DFT results

AlH2F adsorbed on W(110) was studied in detailed balance with unit sticking on rev-vdW-DF2 (remark: this method missed its lab check on binding energies; some starts fell apart, so it may be short-lived), where its log10 k_des(200 °C) in s⁻¹ equals -17.7, its log10 k_des(300 °C) in s⁻¹ equals -11.8 and its log10 k_des(400 °C) in s⁻¹ equals -7.7. Within detailed balance with unit sticking on r²SCAN+rVV10//rev-vdW-DF2, SiCl3CH3 adsorbed on Mo(110) (remark: the same calculation in rev-vdW-DF2 missed its lab check on binding energies) is found to have a log10 k_des(200 °C) in s⁻¹ of 8.2, a log10 k_des(300 °C) in s⁻¹ of 9.5 and a log10 k_des(400 °C) in s⁻¹ of 10.4. SiH2Cl2 adsorbed on the (10-12) facet of TaSi2 with Si as the terminating layer was studied in detailed balance with unit sticking on optB88-vdW//rev-vdW-DF2 (remark: the same calculation in rev-vdW-DF2 missed its lab check on binding energies; some starts fell apart, so it may be short-lived), where its log10 k_des(200 °C) in s⁻¹ equals 9.4, its log10 k_des(300 °C) in s⁻¹ equals 10.7 and its log10 k_des(400 °C) in s⁻¹ equals 11.6. Within detailed balance with unit sticking on r²SCAN+rVV10//rev-vdW-DF2, CH3N(CH3)CHCH2 adsorbed on the NiSi (010) facet terminated by nickel and silicon (b axis shortest, c axis longest) (remark: the same calculation in rev-vdW-DF2 missed its lab check on binding energies) is found to have a log10 k_des(200 °C) in s⁻¹ of -6.1, a log10 k_des(300 °C) in s⁻¹ of -1.7 and a log10 k_des(400 °C) in s⁻¹ of 1.4. Within detailed balance with unit sticking on rev-vdW-DF2, HN(CH3)2 adsorbed on the Co/Si-terminated CoSi(100) surface (remark: this method missed its lab check on binding energies) is found to have a log10 k_des(200 °C) in s⁻¹ of 2.4, a log10 k_des(300 °C) in s⁻¹ of 4.9 and a log10 k_des(400 °C) in s⁻¹ of 6.7. SiCl3I adsorbed on Si-terminated CoSi2(111) was studied in detailed balance with unit sticking on r²SCAN+rVV10//rev-vdW-DF2 (remark: the same calculation in rev-vdW-DF2 missed its lab check on binding energies), where its log10 k_des(200 °C) in s⁻¹ equals 12.0, its log10 k_des(300 °C) in s⁻¹ equals 12.8 and its log10 k_des(400 °C) in s⁻¹ equals 13.2. Within detailed balance with unit sticking on optB88-vdW//rev-vdW-DF2, SiF4 adsorbed on Si-terminated NiSi2(111) (remark: the same calculation in rev-vdW-DF2 missed its lab check on binding energies) is found to have a log10 k_des(200 °C) in s⁻¹ of 12.4, a log10 k_des(300 °C) in s⁻¹ of 12.7 and a log10 k_des(400 °C) in s⁻¹ of 12.9. Within detailed balance with unit sticking on RPBE//rev-vdW-DF2, O2 adsorbed on the Ir(111) surface (remark: the same calculation in rev-vdW-DF2 missed its lab check on binding energies) is found to have a log10 k_des(200 °C) in s⁻¹ of 8.0, a log10 k_des(300 °C) in s⁻¹ of 9.5 and a log10 k_des(400 °C) in s⁻¹ of 10.5. Cl atom adsorbed on the Si/Ti-terminated (0001) surface of Ti5Si3 was studied in detailed balance with unit sticking on optB88-vdW//rev-vdW-DF2 (remark: the same calculation in rev-vdW-DF2 missed its lab check on binding energies; the program warned about an electronic state), where its log10 k_des(200 °C) in s⁻¹ equals -38.6, its log10 k_des(300 °C) in s⁻¹ equals -29.3 and its log10 k_des(400 °C) in s⁻¹ equals -22.8. Within detailed balance with unit sticking on rev-vdW-DF2, C2H6 adsorbed on Si-terminated C54-TiSi2(111) (remark: this method missed its lab check on binding energies) is found to have a log10 k_des(200 °C) in s⁻¹ of 11.9, a log10 k_des(300 °C) in s⁻¹ of 12.1 and a log10 k_des(400 °C) in s⁻¹ of 12.3. Within detailed balance with unit sticking on r²SCAN+rVV10//rev-vdW-DF2, Rh(C2H4)2Cp adsorbed on Rh(111) (remark: the same calculation in rev-vdW-DF2 missed its lab check on binding energies; the slab's lower magnetic state isn't used) is found to have a log10 k_des(200 °C) in s⁻¹ of -1.2, a log10 k_des(300 °C) in s⁻¹ of 2.0 and a log10 k_des(400 °C) in s⁻¹ of 4.2. Within detailed balance with unit sticking on r²SCAN+rVV10//rev-vdW-DF2, HCHO adsorbed on Al/Rh-terminated RhAl(110) (remark: the same calculation in rev-vdW-DF2 missed its lab check on binding energies) is found to have a log10 k_des(200 °C) in s⁻¹ of 3.2, a log10 k_des(300 °C) in s⁻¹ of 5.6 and a log10 k_des(400 °C) in s⁻¹ of 7.3. MoOI adsorbed on tetragonal MoSi2(110) with mixed Mo/Si termination was studied in detailed balance with unit sticking on optB88-vdW//rev-vdW-DF2 (remark: the same calculation in rev-vdW-DF2 missed its lab check on binding energies), where its log10 k_des(200 °C) in s⁻¹ equals -39.5, its log10 k_des(300 °C) in s⁻¹ equals -29.3 and its log10 k_des(400 °C) in s⁻¹ equals -22.2. Within detailed balance with unit sticking on optB88-vdW//rev-vdW-DF2, MoCl5 on Mo/N-terminated β-Mo2N(001) (remark: the same calculation in rev-vdW-DF2 missed its lab check on binding energies) is found to have a log10 k_des(200 °C) in s⁻¹ of -51.5, a log10 k_des(300 °C) in s⁻¹ of -39.2 and a log10 k_des(400 °C) in s⁻¹ of -30.6. Al(EtCp)Cl2 adsorbed on Al/Ni-terminated NiAl(110) was studied in detailed balance with unit sticking on rev-vdW-DF2 (remark: this method missed its lab check on binding energies), where its log10 k_des(200 °C) in s⁻¹ equals -0.4, its log10 k_des(300 °C) in s⁻¹ equals 2.6 and its log10 k_des(400 °C) in s⁻¹ equals 4.8. Within detailed balance with unit sticking on rev-vdW-DF2, HCp adsorbed on the nickel (111) surface (remark: this method missed its lab check on binding energies) is found to have a log10 k_des(200 °C) in s⁻¹ of -0.6, a log10 k_des(300 °C) in s⁻¹ of 2.6 and a log10 k_des(400 °C) in s⁻¹ of 4.7.